First-principles data

Crystal & Case & Theory & Remark & Result \\
\hline
the reaction Mo(C6H6)(CO)3* → Mo(cyclo[CCHCHCHCHCH])(CO)3* + H* on Mo(110) precovered with 11.4 O per nm² & 1.75 nm² cell & r2SCAN+rVV10//rev-vdW-DF2 & the same calculation in rev-vdW-DF2 missed its lab check on clean surfaces' barriers; the layer has a lower arrangement that the search missed; the layer rearranges into a higher form than its reference, and a lower one may exist & E$_{a}$,rev (from separately adsorbed products) 1.11 eV; E$_{TS}$ relative to the gas-phase reactant -0.48 eV \\
reaction chd* → cyclo[CH2CHCHCHCHCH]* + H* on Ru(0001) precovered with 9.8 O per nm² & 1.02 nm² cell, chd: 1,3-cyclohexadiene & optB88-vdW//rev-vdW-DF2 & the same calculation in rev-vdW-DF2 missed its lab check on clean surfaces' barriers; an adsorbed state may be short-lived & E$_{a}$,rev (from separately adsorbed products) 0.61 eV \\
reaction HCl* → Cl* + H* on Si-terminated tetragonal MoSi2(112) precovered with 4.8 Si per nm² & slab area 1.24 × 10⁻¹⁴ cm² per cell & optB88-vdW//rev-vdW-DF2 & the same calculation in rev-vdW-DF2 missed its lab check on clean surfaces' barriers; an adsorbed state may be short-lived & E$_{a}$,rev (from separately adsorbed products) 1.79 eV \\
elementary step Rh(CO)$_{4}$* → Rh(CO)$_{3}$* + CO* on Rh(111) in the presence of 4.0 preadsorbed CO per nm² & slab area 1.01 × 10⁻¹⁴ cm² per cell & optB88-vdW//rev-vdW-DF2 & the same calculation in rev-vdW-DF2 missed its lab check on clean surfaces' barriers & E$_{a}$,rev (from separately adsorbed products) 0.50 eV \\
reaction Al(CH3)* → Al* + CH3* on Al/Ni-terminated NiAl(110) precovered with 12.8 Al per nm² & slab area 0.94 × 10⁻¹⁴ cm² per cell & RPBE//rev-vdW-DF2 & the surface itself rearranges & E$_{a}$,rev (from separately adsorbed products) 0.45 eV \\
CH$_{2}$CHC_ads → CH$_{2}$_ads + CHC_ads on the Co/Si-terminated (100) face of CoSi (areal density of preadsorbed Si = 15.4 nm⁻²) & slab area 1.17 × 10⁻¹⁴ cm² per cell & optB88-vdW//rev-vdW-DF2 & the same calculation in rev-vdW-DF2 missed its lab check on clean surfaces' barriers; the surface itself rearranges; the barrier may be too high, as the path starts above the reactants' lowest state & E$_{a}$,rev (from separately adsorbed products) 2.75 eV \\